formula & space group & case & functional & result \\
\hline
cubic intermetallic MgCd$_{3}$Pt$_{4}$In$_{4}$ & P-43m, no. 215 & - & PET-OMAD-S (machine-learned potential) & G$_{H}$ 18.93 GPa; modulus of elasticity (Hill average) 53.22 GPa; largest normal-mode wavenumber at the simulation cell's Brillouin-zone center 234.2 cm^-1; energy of mixing ΔE$_{mix}$ (reference states: MgPtIn and CdPtIn, both in space group F-43m) -2.556 meV atom⁻¹; polycrystalline Poisson's ratio ν (Hill average) 0.406; longitudinal acoustic velocity (polycrystalline average) 3.386 km/s \\
MgZnCd2Te4 & Cm & - & PBEsol+D3(BJ) & volume 30.9 A^3/atom \\
tetragonal nickel aluminum silicide (NiAl$_{4}$Si) & P4/mmm, no. 123 & - & r²SCAN & mass density 3.318 g/cm3; average distance from each atom to its closest neighbor 2.453 angstrom; unit-cell parameter a 4.037 angstrom; lattice parameter c 5.978 angstrom; ⟨d⟩ from the Ni site to its 8 NNs 2.423 angstrom \\
tetragonal intermetallic TiPd$_{2}$Zn & P4/mmm, no. 123 & - & optB86b-vdW & formation energy -0.55 eV/atom \\
trigonal strontium zinc arsenide (Sr$_{2}$ZnAs$_{2}$) & P3m1, no. 156 & - & HSE & calculated bandgap energy 0.26 eV \\
rhombohedral SrLaNS & R3m, no. 160 & - & r²SCAN & volume 22.5 A^3/atom \\
monoclinic InSb$_{3}$STe$_{3}$Se$_{2}$ & Cm, no. 8 & - & r2SCAN+D3(BJ)-ATM & energy of mixing ΔE$_{mix}$ (reference states: InSb$_{3}$STe$_{5}$ and InSb$_{3}$SSe$_{5}$, both in space group Cm) -11.15 meV atom⁻¹ \\
orthorhombic calcium cadmium zinc sulfide (CaCdZn$_{2}$S$_{4}$) & Amm2, no. 38 & - & r²SCAN & volume 23.5 A^3/atom \\
cubic Sr$_{6}$GeO$_{8}$ & Fm-3m, no. 225 & - & PET-OMat-S+D3(BJ) (machine-learned potential) & bulk modulus K 92 GPa \\
Na2RhO2F & P-3m1 & - & r2SCAN+D3(BJ) & calculated bandgap energy 1.95 eV \\
monoclinic magnesium cadmium zinc selenide (Mg$_{2}$CdZnSe$_{4}$) & Cm, no. 8 & (001) biaxial strain, ε = +1.6% & GGA-PBEsol & volume 26.0 A^3/atom \\
InSiTe3 & P-31m & +1.6% biaxial strain in the (0001) plane & LDA & strain energy per atom 4.297 meV atom⁻¹; average in-plane stress (tensile positive) 1.442 GPa \\